{"formula": "a-C:H with 36 at.% H (modeled as C₉₆H₅₄)", "case": "one Ne atom, guest stationary in the most stable position of one cell, its centre 2.69 Å from the nearest atom of the empty glass, nearest guest–host pair Ne–H at 2.70 Å", "xc": "r²SCAN+rVV10", "remark": "the glass is a bond-switching model", "Bader charge on Ne [e]": -0.02, "maximum atomic displacement of the glass [Å]": 0.01, "ΔE_strain of the amorphous host [eV]": 0.00}
{"formula": "non-crystalline ZrO₂", "case": "one Ne atom, saddle point at a single cell's diffusion bottleneck, whose center is 1.49 Å from the closest atom of the guest-free glass, closest contact d(Ne–O) = 2.19 Å", "xc": "r²SCAN+rVV10", "remark": "a learned potential made the glass; bonds of the glass change", "Bader charge on Ne [e]": -0.07, "maximum atomic displacement of the glass [Å]": 0.96, "ΔE_strain of the amorphous host [eV]": 1.47}